Calculated properties

| Formula | Case | Method | Remark | Initial-state chemical shift of the Zn 1s binding energy from its mean in the defect-free film [eV] | Initial-state chemical shift of the Zn 1s XPS binding energy from the same atom's defect-free value [eV] |
|---|---|---|---|---|---|
| amorphous oxide of In and Zn in the atomic ratio 1:3 | Zn atom (bonded to 4 O; 2.30 Å from the defect) at an O vacancy holding one H (charge -1; as H on metal; the missing O was bonded to 1 In and 3 Zn; nearest metals Zn at 1.3 Å, In at 2.0 Å, Zn at 2.1 Å, Zn at 2.3 Å and Zn at 3.1 Å) | r2SCAN | not checked against measurements; a learned potential made the glass; it may ionize in a larger cell; metals trap two of the electrons, and in HSE06 such forms are almost never as stable as charge +1; without the cell's charged background, about 0.2 eV higher per unit of positive charge; with the core hole its sign may differ | 0.39 | 0.21 |
| amorphous oxide of In and Zn in the atomic ratio 1:2 | Zn atom (bonded to 4 O; 3.31 Å from the defect) at an O vacancy (charge +2; the missing O was bonded to 2 In and 2 Zn; nearest metals Zn at 1.7 Å, In at 2.2 Å, In at 2.3 Å, Zn at 2.9 Å and Zn at 3.2 Å) | r2SCAN | not checked against measurements; a learned potential made the glass; without the cell's charged background, about 0.2 eV higher per unit of positive charge; with the core hole its sign may differ | 0.07 | -0.01 |
| amorphous oxide of Ga and Zn in the atomic ratio 1:5 | Zn atom (neighbours O at 1.93, 1.99 and 2.13 Å; H at 1.61 Å; nearest metal Ga at 2.69 Å; 1.61 Å from the defect) at an O vacancy holding one H (charge -1; as H on metal; the missing O was bonded to 1 Ga and 3 Zn; nearest metals Ga at 1.6 Å, Zn at 1.8 Å, Zn at 2.1 Å, Zn at 2.7 Å and Ga at 3.2 Å) | r2SCAN | not checked against measurements; a learned potential made the glass; metals trap two of the electrons, and in HSE06 such forms are almost never as stable as charge +1; without the cell's charged background, about 0.2 eV higher per unit of positive charge; with the core hole its sign may differ | 0.68 | 0.32 |
| amorphous oxide of In and Zn in the atomic ratio 1:5 | Zn atom (with a share of the trapped electrons; neighbours O at 1.96, 2.02 and 2.04 Å; nearest metal In at 2.55 Å; 2.52 Å from the defect) at an O vacancy holding one H (charge -1; as H on metal; the missing O was bonded to 4 Zn; nearest metals Zn at 1.9 Å, Zn at 1.9 Å, Zn at 2.0 Å, Zn at 2.5 Å and In at 3.0 Å) | r2SCAN | not checked against measurements; a learned potential made the glass; it may ionize in a larger cell; metals trap two of the electrons, and in HSE06 such forms are almost never as stable as charge +1; without the cell's charged background, about 0.2 eV higher per unit of positive charge; with the core hole its sign may differ | 0.84 | 0.83 |